Cl-covered Ge(001)-2×1, reaction PH3(g) + Cl* → PH2* + HCl(g) (exchange with a surface group; the two bonds swap partners) at a surface Ge atom, slab model with a 2.56 nm² lateral cell | transition-state theory on r2SCAN+rVV10 (remark: not checked against measurements) | log10 of the rate of crossing the barrier in s⁻¹ (from the gas at 1 Torr, per free site, 300 °C) -0.8 | log10 of the rate of crossing the barrier in s⁻¹ (from the gas at 1 Torr, per free site, 400 °C) -0.3 | log10 of the rate of crossing the barrier in s⁻¹ (from the gas at 1 Torr, per free site, 500 °C) 0.1